Simulation summary

Within r2SCAN meta-GGA, Ba3Pb5 (Cmcm) is found to have a reflectivity for light of wavelength 450 nm of 53 %, a reflectivity for light of wavelength 550 nm of 55 %, a reflectivity for light of wavelength 633 nm of 55 % and a reflectivity for light of wavelength 650 nm of 55 %.
Within r2SCAN+rVV10, Bi6AuAg (No. 148) is found to have a wavelength of the dip in reflectivity of 470 nm and a reflectivity at the dip wavelength of 72 %.